Simulation summary

Cs₅RbI₆ (C2/m) by r2SCAN+rVV10 → shear modulus μ 4.8 GPa, tensile modulus 12.5 GPa, lateral contraction ratio ν 0.32, ρ_calc 3.79 g cm⁻³, bulk modulus −V(∂P/∂V) 11.3 GPa, elastic anisotropy (universal index) 6.7
Na₃SmY₂S₆ (C2/m) by r2SCAN shifted to the HSE06 gap → RI (λ = 589 nm, ⊥ ab plane) 2.22, real part of the refractive index for E ∥ b at 589 nm 2.36, refractive index at 589 nm for light polarized along a 2.36